First-principles data

HSE predicts that the (100) surface plane of Li4OBr2 in I4/mmm (5.8 Å thick) has an ionisation energy of 6.52 eV.
r²SCAN gives a neutral Nb vacancy in NbNi2Sn in Fm-3m (32-atom cell) a mean radial displacement of the defect's first coordination shell (positive outward) of 0.133 Å and a maximum displacement of a host atom from its unrelaxed position of 0.133 Å.
HSE12 gives the (100) surface plane of In2SrI4 in C2/m (18.2 Å thick) a theoretical minimum direct energy gap of 3.491 eV.
HSEsol predicts that Sc substituting for Fe (site 1 of 2) in Fe3O4 in Amm2 (1 in 18) has a total spin moment ms of the cell of 5 Bohr magnetons and a highest spin magnetic moment among all atomic sites of 4.088 Bohr magnetons.
MS-B86bl predicts that LaNiIn in P31m has a density of electronic states g(E) within roughly 0.4 eV on either side of the Fermi level of 0.707 states/eV per atom.
r²SCAN predicts that neutral Fe on the Ta site (FeTa) in FeTa2K3O9 in P-3m1 (30-atom host supercell) has a mean radial displacement of the defect's first coordination shell (positive outward) of 0.014 Å and a maximum displacement of a host atom from its unrelaxed position of 0.099 Å.
OFR2 gives Sn5AlZn6Zr4 in Fmmm a density of electronic states g(E) within roughly 0.4 eV on either side of the Fermi level of 0.430 states/eV per atom.
HSE gives Al5Mn in P6_322 a density of electronic states g(E) within roughly 0.4 eV on either side of the Fermi level of 0.235 states/eV per atom.